[r2SCAN with half a core hole] amorphous In-Zn-O with In:Zn = 2:1, O atom (neighbours Zn at 1.88 Å (which has 4 O), In at 2.09 Å (5 O), In at 2.13 Å (6 O); 3.49 Å from the defect) at an O vacancy (charge +2; the missing O was bonded to 3 In; nearest metals In at 2.1 Å, In at 2.5 Å, In at 2.8 Å, Zn at 3.0 Å and Zn at 3.3 Å), broadening of 1 eV, energy axis shifted so the ZnO peak matches experiment (remark: not checked against measurements; a learned potential made the glass; includes a lasting rearrangement of the glass): X-ray absorption cross-section σ at O K-edge peak 1 of 4 = 0.88 Mb, peak absorption cross section at the oxygen K edge (2nd peak out of 4) = 0.95 Mb, photoabsorption cross-section σ at the 3rd of 4 O K-edge peaks = 0.56 Mb, absolute height of the 4th of 4 oxygen K-edge XAS peaks = 0.52 Mb
[r2SCAN+rVV10] polar Pca2₁ ZrO2 with cation-site Al and anion-site Cl fractions of 3.12% and 1.56% respectively, zero stress, single Zr31AlO63Cl SQS, single domain, axis 1 ∥ long axis, axis 3 ∥ P (fluorite reference): clamped-ion piezoelectric constant e33 = 0.62 C/m2, internal-strain term of e33 = -2.44 C/m2, clamped-ion elastic modulus C33 = 421 GPa